alpha-gallium oxide, F$_{O}$ defect
functional: DD-RSH-CAM
distance from the F atom to its nearest neighbour, Ga (charge +1): 2.02 Å
displacement of the F atom from the lattice site (charge +1): 0.13 Å

zinc blende gallium antimonide, F$_{i}$ defect
functional: r2SCAN+rVV10
distance from the F atom to its nearest neighbour, Ga (charge +1): 1.95 Å
distance from the F atom to its nearest neighbour, Ga (charge -1): 2.19 Å